Simulation summary

HSE03 run on SZr(100) surface (P4/nmm, tetragonal), 16.1 Å film finished: electron work function = 3.3 eV
SevenNet-l3i5 (machine-learned potential) run on CoMn5 (Cmmm, orthorhombic) finished: isotropic shear modulus μ (Hill approximation) = 119.9 GPa, aggregate Young's modulus Y (VRH) = 318.3 GPa, VRH Poisson's ratio = 0.328, polycrystalline longitudinal elastic wave velocity v_l = 7.363 km s⁻¹, S-wave velocity of the polycrystalline material = 3.727 km s⁻¹, Debye temperature from elastic constants = 564.5 K
SevenNet-l3i5 (machine-learned potential) run on CuGa4InSe8 (P-42m, tetragonal), neutral H_i center, 28-atom cell, from the pure elements finished: formation energy E_f = 0.5 eV
HSE run on Ag4ScY (Cmmm, orthorhombic) finished: electronic DOS in a window of about ±0.2 eV centered on the Fermi energy = 0.325 states/eV per atom